Simulation summary

formula  method  remark  result  experimental value
BN(0001) [P6_3/mmc] with a ZnSe(110) [F-43m] overlayer  r2SCAN+rVV10 with HSE06 band edges  -  valence offset (film less substrate) 0.63 eV; conduction offset (film less substrate) -2.55 eV  -
a-HfO2–CoSi interface  r2SCAN with HSE06 band edges  a learned potential made the glass; doubtful  hole barrier 3.819 eV  -
Nb3Ge on Si(111)  r2SCAN with HSE06 band edges  -  electron barrier 0.44 eV; hole barrier 0.68 eV  -
NiAs on AlSb(001)  r²SCAN  -  interface energy 0.67 J/m²  -
Hf5Ga3 on GaAs(110)  r²SCAN  -  interface energy 0.00 J/m²  -
Ge(100) [Fd-3m] with a Si(100) [Fd-3m] overlayer, coincidence cell 2  r2SCAN+rVV10 with dielectric-dependent hybrid r2SCAN band edges  -  valence offset (film less substrate) -0.82 eV  the interface of Si with Ge: valence band offset 0.228 eV (in size, 298 K, n-Ge on p-Si heterojunction, capacitance-voltage)
Ccce AuSn4(010) on P4mm BaTiO3(100)  r2SCAN+rVV10  -  shortest distance across 2.10 Å; interface dipole -0.13 eV  -
Pm-3m Ni3Ge(100) on P63mc ZnO(10-10)  r2SCAN+rVV10  -  shortest distance across 1.90 Å; interface dipole 0.21 eV  -
a-HfSiO4–crystalline Zr interface, with 2 interfacial O atoms per nm²  r²SCAN  a learned potential made the glass; this method failed its lab check  effective work function 3.915 eV  -
Zr(0001) [P6_3/mmc]/ZnAs(001) [Pbca] junction  r2SCAN+rVV10  -  shortest distance across 2.59 Å; interface dipole -0.14 eV  -
In2Se3-tet/Mo0.25W0.75Te2 bilayer  r2SCAN+rVV10 with HSE06 band edges  this method failed a lab check: barrier for holes  hole barrier from the lower sheet into the upper 0.634 eV  -
Re(0001)/SrVO3(110) interface  r2SCAN+rVV10  the interface didn't stay intact  work of separation 1.80 J/m²; work of adhesion (at most twice the metal's surface energy) 1.80 J/m²; contact angle 116 degrees; spacing 1.29 Å  -
interface of In0.8125Ga0.1875As0.875P0.125 with InP, (001) orientation, at the in-plane lattice constant of InP  HSE06+SOC  -  electron barrier from the first layer into the second 0.375 eV; hole barrier from the first layer into the second 0.467 eV; theoretical first layer's gap 0.542 eV; theoretical second layer's gap 1.384 eV  -
Pbcn W2C(101) on Fm-3m Pt(110)  r2SCAN+rVV10  -  work of separation 5.47 J/m²; shortest distance across 2.15 Å; contact potential -1.19 eV  -
WN on Ge(110)  r²SCAN  -  interface energy -0.87 J/m²  -
CaF2(110) [Fm-3m] covered by LaMg3(110) [Fm-3m]  r2SCAN+rVV10 with HSE06 band edges  this method failed a lab check: a barrier's change between two metals on one substrate  electron barrier 2.47 eV; hole barrier 7.02 eV  -